DFT results

Formula, Space group, Case, Functional, Remark, Result
Ag3BiCd2O6, No. 12, hole transport, HSE06+SOC, -, largest ratio of power factor to scattering time at room temperature 36 ×10¹⁰ W/(m K² s); largest ratio of power factor to scattering time at 600 K 64 ×10¹⁰ W/(m K² s); largest ratio of power factor to scattering time at 900 K 79 ×10¹⁰ W/(m K² s)
Er3BeCrS7, P63, at 600 K, DFT-r2SCAN, -, phonon thermal conductivity (κph) 0.97 W/(m·K); isotopically pure κph 0.98 W/(m·K); lattice thermal conductivity at a grain size of 100 nm 0.83 W/(m·K); lattice heat diffusivity 0.47 mm²/s; CV 2.06 MJ/(m³ K); heat-capacity-weighted anharmonic linewidth (% of frequency) 3.9
BiSe2, C2/m, -, r2SCAN+SOC, "The undoped crystal's own electrons and holes change the coefficient by 10 μV/K or more up to 10¹⁸ per cm³ at 600 K and up to 10¹⁹ at 900 K, and the second set's often at heavier doping and lower temperature too. Those values hang on the gap, and on giving electrons and holes the same relaxation time. r2SCAN usually makes a gap too narrow. HSE06 gives these bands a gap of 0.70 eV", intrinsic conductivity per unit relaxation time (σ/τ) along the best-conducting principal axis at room temperature 0.00019 ×10¹⁸ per Ω m s; intrinsic conductivity per unit relaxation time (σ/τ) along the best-conducting principal axis at T = 600 K 0.065 ×10¹⁸ per Ω m s; intrinsic conductivity per unit relaxation time (σ/τ) along the best-conducting principal axis at T = 900 K 0.60 ×10¹⁸ per Ω m s; undoped electrical conductivity over relaxation time along the second principal axis at room temperature 0.00010 ×10¹⁸ per Ω m s; undoped electrical conductivity over relaxation time along the second principal axis at 600 K 0.040 ×10¹⁸ per Ω m s; undoped electrical conductivity over relaxation time along the second principal axis at 900 K 0.43 ×10¹⁸ per Ω m s
Re2SbO6, No. 15, -, HSE06+SOC, -, "Seebeck coefficient S (undoped, DOS scattering, 300 K) 6 μV K⁻¹; Seebeck coefficient S (undoped, DOS scattering, 600 K) 16 μV K⁻¹; Seebeck coefficient S (undoped, DOS scattering, 900 K) 32 μV K⁻¹"
chalcopyrite BeSiAs2, -, -, DFT-r2SCAN, without LO-TO splitting, highest phonon wavenumber at q = 0 (without LO–TO splitting) 555 cm⁻¹
D023-ZrGa3, I4/mmm, -, DFT-r2SCAN, -, average second-order on-site IFC of Zr atoms 188 N/m; average second-order on-site IFC of Ga atoms 95 N/m
Rb3P6N11, No. 213, -, DFT-r2SCAN, -, optical permittivity ε_opt 3.32; lattice contribution to the static dielectric constant 4.36; n 1.82; optical anisotropy Δn 0.000; sub-gap reflectivity R 0.085; electronic polarizability 30.4 Å³ per formula unit
CaNi(CO3)2, No. 148, -, r2SCAN+U, -, rms vibrational amplitude of calcium along a single axis at T = 0 K 0.049 Å; rms vibrational amplitude of nickel along a single axis at T = 0 K 0.041 Å; rms vibrational amplitude of carbon along a single axis at T = 0 K 0.050 Å; rms vibrational amplitude of oxygen along a single axis at T = 0 K 0.059 Å